Calculations on rhombohedral germanium telluride with DFT-PBEsol yield a minimum optical phonon frequency ω_min at the Γ point (imaginary modes negative) of 74.81 cm^-1, a κ_l,avg (300 K) of 4.181 W/m-K, a lattice thermal conductivity κ_⊥ (normal to c) at 300 K of 4.411 W/m-K, a lattice thermal conductivity κ_L along c at 300 K of 3.720 W/m-K and an average lattice thermal conductivity of the isotopically pure crystal at 300 K of 4.281 W/m-K. In experiments on it, the thermal conductivity is 5.9 W/(m K), the thermal conductivity is 7 W/(m K) (300 K) and the thermal conductivity is 3 W/(m K) (1e+21 carriers per cm³, 300 K, lattice part, pristine, p-type).
With PET-OMAD-S (machine-learned potential), we obtain for AuSiAs (space group R3m) a minimum optical phonon frequency ω_min at the Γ point (imaginary modes negative) of 87.55 cm^-1.
Calculations on Ti4Cr (space group I4/m) (+1.5% biaxial strain in the (001) plane) with DFT-PBEsol yield a minimum optical phonon frequency ω_min at the Γ point (imaginary modes negative) of 66.49 cm^-1.
Calculations on CuInSn (space group P4/nmm) with DFT-PBEsol yield a minimum optical phonon frequency ω_min at the Γ point (imaginary modes negative) of 64.77 cm^-1, a phonon-limited basal-plane resistivity at 300 K of 9.157 μΩ cm, a 300 K lattice-scattering resistivity along c of 10.32 μΩ cm, an electron-phonon coupling constant λ of 0.444 and a conduction-electron mean free path at 300 K of 11.70 nm.
Calculations on Pt3SSe2Te3 (space group P3m1) with r2SCAN+D3(BJ) yield a minimum optical phonon frequency ω_min at the Γ point (imaginary modes negative) of 26.83 cm^-1.
With SevenNet-0 (machine-learned potential), we obtain for InMgBr2Cl (space group P4/mmm) a minimum optical phonon frequency ω_min at the Γ point (imaginary modes negative) of -48.21 cm^-1.
Calculations on SnCu4SiS6 (space group Cm) ((001) in-plane biaxial strain of -3.6%) with hybrid DFT (HSE06) yield a minimum optical phonon frequency ω_min at the Γ point (imaginary modes negative) of 65.03 cm^-1.
Calculations on SnCdPb2Se4 (space group R3m) (+0.8% strain applied along the [0001] axis) with hybrid DFT (HSE06) yield a minimum optical phonon frequency ω_min at the Γ point (imaginary modes negative) of 24.65 cm^-1.
With HSE12s, we obtain for LiScAgAl (space group F-43m) a minimum optical phonon frequency ω_min at the Γ point (imaginary modes negative) of 178.9 cm^-1.
With DFT-PBEsol, we obtain for CdCo2P2 (space group I4/mmm) (+1.5% biaxial strain in the (100) plane) a minimum optical phonon frequency ω_min at the Γ point (imaginary modes negative) of 109.2 cm^-1.
With DFT (r2SCAN), we obtain for InBSb2 (space group P-4m2) a minimum optical phonon frequency ω_min at the Γ point (imaginary modes negative) of 27.10 cm^-1.
With CHGNet 0.3.0 (machine-learned potential), we obtain for SnSi3 (space group R-3m) ((0001) in-plane biaxial strain of +3%) a minimum optical phonon frequency ω_min at the Γ point (imaginary modes negative) of 54.78 cm^-1.
With hybrid DFT (HSE06), we obtain for In4NPAs2 (space group P-42m) a minimum optical phonon frequency ω_min at the Γ point (imaginary modes negative) of 64.85 cm^-1.
With rVV10, we obtain for TiHf4S6Se4 (space group P3m1) (+1% strain applied along the [1-100] axis) a minimum optical phonon frequency ω_min at the Γ point (imaginary modes negative) of 12.74 cm^-1.
With DFT (r2SCAN), we obtain for WAlScO6 (space group P-31c) a minimum optical phonon frequency ω_min at the Γ point (imaginary modes negative) of 110.3 cm^-1, an ε_∞ (isotropic average) of 4.717, a polarization-averaged long-wavelength refractive index of 2.172 and a n_e − n_o of -0.090.
With DFT (LDA), we obtain for GeF4 (germanium tetrafluoride) (space group I-43m) (2 GPa) a minimum optical phonon frequency ω_min at the Γ point (imaginary modes negative) of 145.2 cm^-1.